HSE06 hybrid DFT run on rhombohedral perovskite LAO, Mo(Al) defect finished: nearest-neighbor Mo-O distance (charge state +3) = 1.89 angstrom, off-center displacement of Mo (charge state +3) = 0.00 angstrom, nearest-neighbor Mo-O distance (charge state +2) = 1.88 angstrom, off-center displacement of Mo (charge state +2) = 0.00 angstrom, nearest-neighbor Mo-O distance (charge state +1) = 1.96 angstrom, off-center displacement of Mo (charge state +1) = 0.00 angstrom